Computed values

DFT (PBEsol) run on Sn2HfO4 (P42/mbc) finished: K_0 = 59 GPa
vdW-DF2 run on Cd2MgSSe2 (Imm2) finished: K_0 = 48 GPa
DFT (PBEsol) run on Zr4HfVN6 (C2/m) finished: K_0 = 162 GPa
PET-OMAD-S (machine-learned potential) run on Sc5Sb3S (P63/mcm) finished: K_0 = 80 GPa
DFT (PBEsol) run on PbZr4SiN2 (P2/m) finished: K_0 = 149 GPa
HSE06 hybrid DFT run on Co3Al3Si (R-3m) finished: K_0 = 171 GPa
DFT (PBEsol) run on AlIn3NP3 (Amm2) finished: K_0 = 77 GPa
MACE-MPA-0 (machine-learned potential) run on Li7Pt (Fm-3m) finished: K_0 = 27 GPa
DFT (PBEsol) run on delta-AuSn (P63/mmc) finished: K_0 = 90 GPa
HISS run on Pd5Sr (F-43m) finished: K_0 = 108 GPa
rVV10 run on Sn3Cl8 (P21/c) finished: K_0 = 20 GPa
EAM (force field) run on Pd5Ni5Fe2 (Pmm2), Pmm2 site ordering, fraction of unlike pairs = 67% finished: K_0 = 157 GPa
PET-OMAD-S (machine-learned potential) run on InRb2H5 (P4/mmm) finished: K_0 = 15 GPa
MACE-MPA-0 (machine-learned potential) run on Co2ZrY (P4/mmm) finished: K_0 = 109 GPa
PET-OMat-S (machine-learned potential) run on SnNiCo (F-43m) (remark: not the ground state) finished: K_0 = 118 GPa
SevenNet-l3i5 (machine-learned potential) run on Pd5Co3Ti (Imm2) finished: K_0 = 185 GPa